Cs2TeS2 (Cmc2_1, #36) by HISS -> transverse wave speed cT in a polycrystalline solid 1.393 km s⁻¹, ΘD (elastic) 138.4 K